r2SCAN+rVV10 gives a neutral N interstitial in ZrTiV2Si8 (P1) (36-atom cell, from the pure elements) (remark: doubtful: it includes the strain energy of another functional's geometry) a ΔE$_{f}$ of 0.27 eV. DFT-LDA gives Na$_{4}$In$_{4}$As$_{3}$P (P1, no. 1) (remark: doubtful: the gap is so narrow that the bands may be crossed or inverted) a computed band gap of 0.12 eV. PBEsol+SOC predicts that TiNbMoCo (F-43m) has a D(E) averaged from about 0.4 eV below to about 0.4 eV above E$_{F}$ of 0.710 states/eV per atom. GGA-PBEsol gives Te substituting for Cu (TeCu) in 2H-CuAlO$_{2}$ (P6$_{3}$/mmc, no. 194) (1 of 8 replaced) (remark: doubtful) a total spin magnetic moment of the cell of 0.125 μ_B and a maximum local spin moment of 0.023 μ_B. r²SCAN predicts that RuPt$_{5}$ (Amm2, no. 38) has a mean atomic volume of 15.1 A^3/atom. HSE gives a (101) film of RhSn2 (about 11 Å thick) a computed band gap of 0.00 eV. BEEF-vdW gives the (11-20) surface of Ge3SeTe2 (P3m1) (8.2 Å film) a computed smallest valence-to-conduction band gap at the same k-point of 1.012 eV. TM predicts that IrCo (P-3m1) has a D(E) averaged from about 0.2 eV below to about 0.2 eV above E$_{F}$ of 0.951 states/eV per atom, a mean Fermi velocity ⟨v$_{F}$⟩ of 3.797 10⁵ m/s, a spin polarization ratio near the Fermi energy of -1.17 % and a maximum local spin moment of 1.717 μ_B. optPBE-vdW predicts that a (1 1 0)-oriented MnAu$_{2}$Zn surface (Fm$\bar{3}$m, no. 225) (thickness t = 8.9 Å) (remark: doubtful) has a spin polarization ratio near the Fermi energy of -23.64 %. MS1 gives a neutral Te vacancy (VTe) (site 4 of 4) in CdZn$_{4}$SeTe$_{4}$ (Cm, no. 8) (30-atom cell, μ$_{i}$ = μ$_{i}$(pure element)) (remark: doubtful: it includes the strain energy of another functional's geometry) a ΔE$_{f}$ of 3.08 eV. r²SCAN predicts that ZrCrMo$_{5}$P$_{4}$ (Amm2, no. 38) (remark: doubtful) has a formation enthalpy of -0.62 eV atom⁻¹. GW (G0W0@r2SCAN) gives MgNiF$_{5}$ (C2/c, no. 15) (remark: not the ground state; doubtful) a computed largest energy gap near the Fermi level of 3.513 eV.